| Crystal | Space group | Theory | Elastic modulus c$_{11}$ [GPa] | Elastic modulus c$_{12}$ [GPa] | Elastic modulus c$_{13}$ [GPa] | Elastic modulus c$_{22}$ [GPa] | Elastic modulus c$_{23}$ [GPa] | Elastic modulus c$_{33}$ [GPa] |
|---|---|---|---|---|---|---|---|---|
| Sc$_{4}$SiSeS$_{2}$ | P2/m | DFT (r2SCAN) | 168 | 48.8 | 56.7 | 165 | 59.9 | 156 |